compound & case & theory & volume [Å³/atom] \\
\hline
AuCd-type MoPt & uniaxial strain ε = +1% along [001] & MEAM (force field) & 14.9 \\